Simulation summary

According to r2SCAN+rVV10, Ag$_{2}$Cu$_{2}$O$_{5}$Se [#2] has an energy of formation of -0.62 eV per atom.
According to r2SCAN+D4, Bi4As2Te3 [P-3m1] has an energy of formation of -0.14 eV per atom.